* orthorhombic magnesium mercury zinc telluride MgHg2Zn2Te5 [C2221]: r²SCAN mean atomic volume 32.3 Å³ per atom
* orthorhombic Ru-Rh-Co-Cu compound Ru2Rh4CoCu [C222]: GGA-PBEsol bulk modulus 274 GPa